Computed values

| Crystal | Symmetry | Method | Remark | Net magnetic moment [μB/atom] |
|---|---|---|---|---|
| HfWRu | P4mm | DFT-r2SCAN | - | 0.00 |
| NbNSe | R-3m | r2SCAN+rVV10 | - | 0.00 |
| AlGe3N5 | P6_3/m | DFT-r2SCAN | - | 0.00 |
| MgMo2N4 | Pmma | DFT-r2SCAN | the magnetic order is undecided | 0.12 |